First-principles data

Within r2SCAN on HSE06 geometries, palladium at the aluminum position (Pd_Al) in wurtzite AlN (charge 0, spin 3/2, about C3v symmetry, nucleus: N with 4 Al at 1.89 to 1.91 Å, 3.07 Å from the atom with the most spin) is found to have a quadrupole coupling eQVzz/h of ¹⁴N of 0.09 MHz and a net spin on the atom (in its Voronoi cell) of 0.026 electrons.